Computed values

| crystal | space group | case | theory | remark | substitution energy [eV] |
|---|---|---|---|---|---|
| NaY₂AgSe₄ | P2/m | Cd-on-Ag substitution (Cd_Ag), 1/4 substitution | r2SCAN | - | 0.33 |
| Cr3Si | Pm-3n | Hf substituting for Cr, 1 in 24 | r²SCAN-L | doubtful: it includes the strain energy of another functional's geometry | 1.28 |
| V₄ZnGeC₂ | P6̄m2 | S-on-C substitution (S_C), 1/8 substitution | SevenNet-0 (machine-learned potential) | - | 0.42 |
| Ba2Hg | I4/mmm | Au substituting for Hg, 1 in 9 | LDA | doubtful: it includes the strain energy of another functional's geometry | -0.08 |
| SrAu₂Ga₂ | Cmme | Al-on-Ga substitution (Al_Ga) (5-fold site), 1/12 substitution | HSE06 | - | -0.20 |
| B2 RuSi | - | Re-on-Si substitution (Re_Si), 1/16 substitution | LDA | doubtful: it includes the strain energy of another functional's geometry | 3.98 |
| Ti6N | C2/m | Hf substituting for Ti, 1 in 24 | PBEsol | - | 0.20 |
| WPt₆Cu | P4/mmm | Ag-on-Cu substitution (Ag_Cu), 1/4 substitution | PBEsol | - | 0.44 |
| Mg₂ScZrAu₂Ag₂ | P4̄m2 | Hf-on-Zr substitution (Hf_Zr), 1/4 substitution | AM05 | doubtful: it includes the strain energy of another functional's geometry | 0.16 |
| Mg₂LaAg | F4̄3m | Y-on-La substitution (Y_La), 1/8 substitution | PBEsol | - | 0.06 |
| Y2Ge | P31m | Pb substituting for Ge (site 2 of 2), 1 in 9 | r²SCAN+SOC | doubtful: it includes the strain energy of another functional's geometry | 0.42 |
| HfS₃ | P2₁/m | Zr-on-Hf substitution (Zr_Hf), 1/12 substitution | r²SCAN+D3(BJ)-ATM | - | -0.20 |
| Pb6Se5Te | P-3m1 | Na substituting for Pb (site 1 of 3), 1 in 18 | PET-OMAD-S (machine-learned potential) | - | -0.95 |
| 1T-PtSe2 | P-3m1 | Cd substituting for Pt, 1 in 9 | LDA | doubtful: it includes the strain energy of another functional's geometry | 0.14 |
| Ba₈Sr₆Ir | R3̄ | Rb-on-Ba substitution (Rb_Ba) (12-fold site), 1/16 substitution | HSE06 | - | 0.32 |
| CaSi₃ | I4/mmm | Bi-on-Si substitution (Bi_Si) (site 2 of 2), 1/48 substitution | PBEsol | - | 0.95 |